* H-terminated Ge(001)-(2×1) except at the reaction site, reaction Si3H8(g) → Si3H7* + H* (dissociative adsorption) at the two atoms of one dimer (bare Ge and bare Ge), surface supercell of 2.56 nm²: transition-state theory on rev-vdW-DF2//r2SCAN+rVV10 (remark: r2SCAN+rVV10 missed its lab check on barriers) log10 of the rate of crossing the barrier in s⁻¹ (from the gas at 1 Torr, per free site, 300 °C) -0.3, log10 of the rate of crossing the barrier in s⁻¹ (from the gas at 1 Torr, per free site, 400 °C) -0.2, log10 of the rate of crossing the barrier in s⁻¹ (from the gas at 1 Torr, per free site, 500 °C) -0.1, log10 of the rate constant of crossing the barrier in s⁻¹ (from the adsorbed state, 300 °C) 7.4, log10 of the rate constant of crossing the barrier in s⁻¹ (from the adsorbed state, 400 °C) 8.1, log10 of the rate constant of crossing the barrier in s⁻¹ (from the adsorbed state, 500 °C) 8.6
* gas-phase dissociation CoCp(thf) → Co(thf) + Cp, thf: tetrahydrofuran: r2SCAN-D4//ωB97X-D3(BJ) (remark: not checked against measurements) bond dissociation energy at 0 K 3.44 eV
* reaction Ni(iPr-amd)2* → Ni(iPr-amd)* + iPr-amd* on Al/Ni-terminated NiAl(110) precovered with 21.9 Ni per nm², 1.64 nm² cell, iPr-amd: N,N'-diisopropylacetamidinate: RPBE//rev-vdW-DF2 (remark: may include the slab's own magnetism; the barrier may be far too high, as the path may not begin at the reactant's lowest pose; the surface itself rearranges; the program warned about an electronic state) activation barrier from the adsorbed reactant 0.45 eV
* amorphous multicomponent oxide with In, Ga and Zn cations in a mole ratio of 1:4:1, Zn atom (bonded to 5 O at 1.95 to 2.22 Å), pristine, quenched model 4: r2SCAN (remark: such values missed their lab check; a learned potential made the glass) quadrupole coupling C_Q of ⁶⁷Zn 20.8 MHz, field-gradient asymmetry η 0.45
* amorphous InGaZnO4 (cooled at 270 K/ps), In atom (bonded to 6 O; 3.22 Å from the defect) at interstitial H (charge -1; as a hydroxyl; nearest metals In at 2.4 Å, In at 2.6 Å, Zn at 2.6 Å, Zn at 2.8 Å and Ga at 2.9 Å): HSE06 on r2SCAN geometries (remark: such values missed their lab check, which had only other elements; a learned potential made the glass; it may ionize in a larger cell; metals trap two of the electrons, and in HSE06 such forms are almost never as stable as charge +1; includes a lasting rearrangement of the glass) quadrupole coupling C_Q of ¹¹⁵In 291 MHz
* Pt(MeCp)Me3 adsorbed on Si(111), with one Cl on each top Si atom, coverage 0.87 per nm², intact: r2SCAN+rVV10 deformation energy of the surface 0.00 eV, deformation energy of the adsorbate 0.01 eV, interaction energy of the deformed adsorbate and surface -0.48 eV, nonlocal dispersion term of the adsorption energy -0.37 eV
* α-cristobalite SiO2(101) surface with 4.9 single silanol groups/nm², reaction La-O-H* + Ti(OMe)4 → La-O-Ti(OMe)3* + MeOH (next cycle's ligand exchange; following O-H* + LaCp3 → O-La(C5H5)2* + CpH and then O-La(C5H5)2* + H2O → O-La(C5H5)(OH)* + CpH and then O-La(C5H5)(OH)* + H2O → O-La(OH)2* + CpH; the grafted La is bonded to two O and two OH of the surface), simulation cell of area 1.63 nm²: transition-state theory on HSE06-D3(BJ)//r2SCAN+rVV10 (remark: r2SCAN+rVV10 missed its lab check on barriers; the products lie above the transition state; the starting surface has a lower form) log10 of the rate constant of crossing the barrier in s⁻¹ (from the adsorbed state, 100 °C) 3.6, log10 of the rate constant of crossing the barrier in s⁻¹ (from the adsorbed state, 200 °C) 5.5, log10 of the rate constant of crossing the barrier in s⁻¹ (from the adsorbed state, 300 °C) 6.7, log10 of the rate constant of crossing the barrier in s⁻¹ (from the adsorbed state, 400 °C) 7.6
* gallium zinc oxide (amorphous, 1 Ga per 5 Zn), O atom (bonded to 4 Zn; 2.73 Å from the defect) at an O vacancy with one H 2.6 Å away (charge -1; as H on metal; the missing O was bonded to 1 Ga and 2 Zn; the metals nearest to the vacant site are Zn at 1.4 Å, Zn at 1.5 Å, Zn at 1.8 Å, Ga at 2.5 Å and Zn at 2.9 Å): LAK on r2SCAN geometries (remark: such values missed their lab check; a learned potential made the glass; it may ionize in a larger cell; metals trap two of the electrons, and in HSE06 such forms are almost never as stable as charge +1) quadrupole coupling C_Q of ¹⁷O 3.34 MHz
* (0001) face of beta-Si3N4 carrying 6.0 NH2 sites and 6.0 NH sites per nm², loss peak (mostly the N-H stretch of weakly hydrogen-bonded NH bonded to two Si) in the infrared difference spectrum (after less before, reacting groups only, field normal to the surface, 20 cm-1 line width) of the step N-H* + SiHCl3 → N-SiHCl2* + HCl, simulation cell of 1.5 nm²: r2SCAN+rVV10 (remark: such values missed their lab check in r2SCAN+rVV10; the product may have lower forms) harmonic wavenumber 3395 cm-1
* clean (111) surface of copper, surface Cu atom (bonded to 9 Cu, and to As of the adsorbate; 0.1 Å above the adsorbate-free surface's top heavy atom) beside intact adsorbed AsH2(tBu), coverage = 1.14/nm2: RPBE ΔSCF on r2SCAN+rVV10 geometries (remark: its lab check passed, but had no case like this) core-level Cu 2p3/2 binding energy (from the Fermi level, calibrated to one measured line) 933.02 eV, core-level Cu 2p3/2 binding-energy shift (relative to the substrate's own line) 0.21 eV
* Cu diffusion along the coincidence interface of Rh(111) with O-terminated α-quartz SiO2(0001), 13:4 lattice match, 13.9° rotation, strains of -1.5% and -1.5% in SiO2: PBEsol (remark: the same calculation in r2SCAN missed its lab check; an idealized interface) segregation energy from its most stable site in bulk Rh (negative if bound) -0.62 eV
* monoclinic ZrO2 in P21/c, C on O's site next to Mg on Zr's site, charge -1, spin 1/2, on the O site with 3 Zr at a mean 2.09 Å, about C1 symmetry, nucleus: Zr with 6 O at 2.05 to 2.29 Å and 1 C at 2.61 Å, 2.61 Å from the atom with the most spin: PBEsol on HSE06 geometries (remark: this charge is never the stable one) net spin on the atom (in its Voronoi cell) 0.092 electrons
* a-Ga2O3, Ga atom (with a share of the trapped electrons; neighbours O at 1.89, 1.96, 1.97 and 2.17 Å; nearest metal Ga at 2.78 Å; 1.66 Å from the defect) at an O vacancy (charge 0; the missing O was bonded to 3 Ga; nearest metals Ga at 1.4 Å, Ga at 1.7 Å, Ga at 2.5 Å, Ga at 3.3 Å and Ga at 3.4 Å): HSE06 on r2SCAN geometries (remark: such values missed their lab check; a learned potential made the glass) quadrupole coupling C_Q of ⁷¹Ga -11.5 MHz, field-gradient asymmetry η 0.77
* reaction HfH(NH2)CpCl* → Hf(NH2)CpCl* + H* on Hf/N-terminated HfN(100): rev-vdW-DF2 Hf-H distance in the transition state (breaking bond) 3.44 Å, magnitude of the transition state's imaginary frequency (rigid slab) 197 cm-1, net Bader charge on the adsorbate in the transition state -0.89 e, zero-point correction to the forward barrier -0.09 eV
* GeSe (amorphous), reaction Ge-Se + H2O → Ge-OH + H-Se of one molecule with one Ge-Se bond, for the bond with the lowest-lying transition state identified: PBE0-D3(BJ) on r2SCAN+rVV10 geometries (remark: barely checked against measurements; a learned potential made the glass; probably about 0.2 eV too low, to judge by coupled cluster on molecules) activation barrier (from the molecule's lowest state beside the bond) 0.84 eV
* (010)-oriented 180° domain boundary in polar orthorhombic Hf0.944La0.028Ta0.028O2, space group Pca2_1, tetragonal pattern carried through the wall, polar layers unshifted, one random solid-solution snapshot, N = 216 sites: r2SCAN+rVV10 (remark: not checked against measurements; a layer may have turned towards the monoclinic phase) wall energy 433 mJ/m²
* m-hafnium dioxide, aluminum–tungsten defect pair (Al_Hf–W_Hf), charge 0, spin 1/2, about C1 symmetry, nucleus: O with 1 W at 1.99 Å and 2 Hf at 2.09 to 2.15 Å, 1.99 Å from the atom with the most spin: HSE06 principal ¹⁷O hyperfine value (smallest in size) 2.97 MHz, principal ¹⁷O hyperfine value (middle in size) 4.46 MHz, principal ¹⁷O hyperfine value (largest in size) -10.3 MHz, core-polarization part of the isotropic ¹⁷O hyperfine coupling 1.72 MHz
* the second transition state in the aqueous cleavage of the Ge-N bond of GeF3-NH2 (a cluster model of the oxidised surface of a nitride of Ge) by water, 3 further explicit waters, in pure water, associative path; at this point: H transfer: B3LYP-D4/C-PCM Ge-N distance (bond to the leaving group) 1.834 Å, magnitude of the imaginary frequency 559 cm-1
* bond-breaking step that turns adsorbed AlH(CH3)2F into adsorbed AlH(CH3)2 plus fluorine adatom on Al/Ru-terminated RuAl(110): RPBE//rev-vdW-DF2 (remark: this method puts whole depositions too far uphill) reaction energy (each species adsorbed separately) 0.00 eV
* α-bismuth(III) telluride, argon interstitial, chemical potentials referenced to the elemental phases: rev-vdW-DF2 with HSE06 band edges (remark: a lower state may be missing; not converged with the cell's size; not checked against measurements) formation energy with Fermi level in mid gap 1.99 eV, most stable charge with Fermi level in mid gap 0.00 e
* clean (110) surface of molybdenum, F atom (bonded to Ta, and to 2 Mo of the surface) of intact adsorbed TaF5, coverage = 0.89/nm2: RPBE ΔSCF on r2SCAN+rVV10 geometries (remark: its lab check passed, but had no case like this; partly dissociated, with a bond stretched by over 18%) core-level F 1s binding energy (from the Fermi level, calibrated to one measured line) 684.39 eV
* atomic N on CHC-precovered Ir(211) (3.7 CHC/nm²), A = 1.09 nm²: rev-vdW-DF2 (remark: this method missed its lab check on clean surfaces; the search may have missed a lower arrangement of the layer) formation energy (against NH3(g) and H2(g)) 0.92 eV, change in adsorption energy from the clean surface (positive if weaker) 0.72 eV
* the aqueous cleavage of the Si-N bond of Si(OH)3-NH2 (a cluster model of silicon nitride) by HF, 4 further explicit waters, etchant at 1 mol/L, associative path: LC-ωPBE-D3(BJ)/SMD//B3LYP-D4 (remark: this method missed its lab check; ωB97M-V's Si-N barriers are far below those from measured etch rates) Gibbs energy barrier at 25 °C (largest rise from the reactants or any minimum reached first) 22.8 kJ/mol, log10 of the Eyring rate per bond in s⁻¹ (25 °C, 1 mol/L of etchant) 8.8
* amorphous multicomponent oxide with In, Ga and Zn cations in a mole ratio of 2:1:3, O atom (bonded to 1 In, 1 Ga and 2 Zn; 3.93 Å from the defect) at interstitial H (charge +1; as a hydroxyl; nearest metals Zn at 2.5 Å, Zn at 2.5 Å, Zn at 2.6 Å, In at 2.7 Å and In at 3.2 Å): r2SCAN (remark: such values missed their lab check; a learned potential made the glass; includes a lasting rearrangement of the glass) quadrupole coupling C_Q of ¹⁷O 3.32 MHz, field-gradient asymmetry η 0.22